Simulation summary

With MACE-MPA-0 (machine-learned potential), we obtain for Hf4MnRh3 (space group P4/mmm, #123) an elastic constant C44 of 59.62 GPa, a Poisson's ratio (Hill average) of 0.354, a longitudinal speed of sound in a polycrystal of 4.185 km/s, a transverse speed of sound in a polycrystal of 1.988 km/s and an elastic Debye temperature of 258.8 K.
With r2SCAN+D3(BJ)-ATM, we obtain for a (10-11)-oriented Ba3Sr2In4 surface (space group P-3m1, #164) (18.4 Å film) a calculated band gap of 0.00 eV.
With r2SCAN+D3(BJ), we obtain for HfSnS3Te (space group P3m1, #156) a lattice constant a of 3.737 Å and a lattice constant c of 12.42 Å.
Calculations on a (110)-oriented Fe4CoPt2Ni surface (space group P4mm, #99) (7.5 Å film) with r2SCAN meta-GGA yield a work function of 4.84 eV.